PBEsol predicts that the band of the Zr-Cl stretch of Cl bonded to Zr (one mode per cell) at the reacting site after the step Hf-O-H* + ZrCl4 → Hf-O-ZrCl3* + HCl (earlier: HfCl4 binds at O-H and loses Cl as HCl, then H2O replaces the grafted group's Cl with OH, releasing HCl (three times)) on α-cristobalite SiO2(101) with 4.9 single silanols per nm² (1.6 nm² cell) (remark: not checked against measurements; the product may have lower forms; less sure, as it couples to atoms that were held; rough, from few k-points) has an IR intensity per cell summed over both in-plane directions of 74 km/mol.